Calculated properties

[HISS] nitrogen incorporated in place of oxygen in an amorphous oxide of In, Ga and Zn in the atomic ratio 4:2:3, oxygen site, original nearest neighbors: Ga 1.85 Å, In 2.09 Å, In 2.14 Å (remark: a learned potential made the glass; not checked against measurements, and a related check on crystals missed; one site in one model; includes a lasting rearrangement of the glass): charge-state transition level (+1/-1) under the CBM = 1.14 eV, charge-state transition level (+1/-1) referenced to the VBM = 2.01 eV